With HSE, we obtain for BaSrLaTaO6 [#8] (uniaxially strained by +3% along [001]) (remark: doubtful) a hole mass (harmonic mean over directions) of 2.737 m_e. With GGA-PBEsol, we obtain for CsPbSb [#186] a hole mass (harmonic mean over directions) of 0.309 m_e, a shear modulus (Hill average) of 10.69 GPa, a Young's modulus (Hill average) of 27.23 GPa, an elastic constant C11 of 33.98 GPa and an elastic constant C12 of 15.31 GPa. Calculations on Li6PO5I [#216] ((001) plane strained biaxially by +3%) with DFT-LDA yield a hole mass (harmonic mean over directions) of 2.739 m_e. Calculations on Ag2InGaO4 [#164] with WC yield a hole mass (harmonic mean over directions) of 1.277 m_e. Calculations on Pb2SrCaSe4 [#10] with r²SCAN yield a hole mass (harmonic mean over directions) of 0.332 m_e. With r²SCAN, we obtain for MgCd6ZnS8 [#111] (at 2 GPa) a hole mass (harmonic mean over directions) of 0.432 m_e. Calculations on Cs2InBiBr6 [#225] with BEEF-vdW yield a hole mass (harmonic mean over directions) of 0.139 m_e. With rev-vdW-DF2, we obtain for SiBr4 [I-43m] (at 2 GPa) a hole mass (harmonic mean over directions) of 1.086 m_e. Calculations on Zn4TeSSe2 [#1] with GGA-PBEsol yield a hole mass (harmonic mean over directions) of 0.259 m_e and an energy relative to the Pm order with 62% unlike pairs of -3.832 meV/atom. Calculations on Ba6MoWO12 [#148] (+2% (10-10) biaxial strain, out-of-plane dimension fixed) with r²SCAN (remark: doubtful) yield a hole mass (harmonic mean over directions) of 4.823 m_e. Calculations on SnBrI [#62] (fixed SnClI cell) with optB88-vdW yield a hole mass (harmonic mean over directions) of 0.485 m_e. With GGA-PBEsol, we obtain for NaLiBeGeSe4 [#82] (uniaxially strained by -0.5% along [001]) a hole mass (harmonic mean over directions) of 0.648 m_e, an energy relative to the unstrained cell of 0.030 meV/atom and a uniaxial stress, positive in tension of -0.065 GPa. With rVV10, we obtain for Ge2H12B2N2 [#14] (at 4 GPa) a hole mass (harmonic mean over directions) of 1.280 m_e. Calculations on Ba2NCl [R-3m] with GGA-PBEsol (remark: doubtful: two programs disagree under PBEsol) yield a hole mass (harmonic mean over directions) of 1.563 m_e. Calculations on Ba2Bi2O5 [#46] with r²SCAN yield a hole mass (harmonic mean over directions) of 0.325 m_e and a median energy of the optical transitions of 6.210 eV. With r²SCAN+rVV10, we obtain for HfTiMo2O10 [#2] (+2.4% strain along the [001] axis, no transverse cell relaxation) (remark: doubtful) a hole mass (harmonic mean over directions) of 1.719 m_e. Calculations on CaSiN2 [#129] with MGGAC (remark: doubtful) yield a hole mass (harmonic mean over directions) of 0.892 m_e. Calculations on CSe2 [#136] (at 1.5 GPa) with rVV10 (remark: doubtful) yield a hole mass (harmonic mean over directions) of 0.620 m_e. Calculations on CsCl-type CaO with rSCAN yield a hole mass (harmonic mean over directions) of 0.749 m_e. With WC, we obtain for B5PAs2Sb2 [I-4m2] a hole mass (harmonic mean over directions) of 0.233 m_e. With r²SCAN, we obtain for Ca4N2BrI [#166] a hole mass (harmonic mean over directions) of 0.854 m_e, a shear modulus (Hill average) of 38.38 GPa, a Young's modulus (Hill average) of 94.34 GPa, an elastic constant C11 of 124.3 GPa and an elastic constant C12 of 36.59 GPa. Calculations on La4NiO8 [Cmmm] with r²SCAN+rVV10 (remark: doubtful) yield a hole mass (harmonic mean over directions) of 3.001 m_e. With rVV10, we obtain for CI2Se4 [#33] (remark: doubtful: it relaxed to a cell whose proportions differ from the given one's by over 8%) a hole mass (harmonic mean over directions) of 1.864 m_e. With r²SCAN+rVV10+SOC, we obtain for CsCuF6 [#148] (remark: doubtful) a hole mass (harmonic mean over directions) of 7.241 m_e. Calculations on C13H16Ru [#19] (at 8 GPa) with HLE17 (remark: doubtful) yield a hole mass (harmonic mean over directions) of 5.685 m_e. Calculations on LiGeN [Pnma] with DFT-LDA yield a hole mass (harmonic mean over directions) of 1.052 m_e. With DFT-LDA, we obtain for Cd4SnSiO8 [P2/m] a hole mass (harmonic mean over directions) of 5.789 m_e. With rev-vdW-DF2, we obtain for Sn2HfSiO6 [#146] a hole mass (harmonic mean over directions) of 0.503 m_e. Calculations on Mg2TaN3 [#15] (uniaxially strained by +1.5% along [010]) with GGA-PBEsol yield a hole mass (harmonic mean over directions) of 0.589 m_e, an energy relative to the unstrained cell of 0.878 meV/atom and a uniaxial stress, positive in tension of 1.644 GPa. With r²SCAN, we obtain for Sr3TiPbO7 [I4mm] a hole mass (harmonic mean over directions) of 0.574 m_e. With r²SCAN-L, we obtain for Sc3InGa2N6 [#38] (remark: doubtful) a hole mass (harmonic mean over directions) of 0.652 m_e. With mBEEF, we obtain for AlSbSiS [#156] a hole mass (harmonic mean over directions) of 0.243 m_e.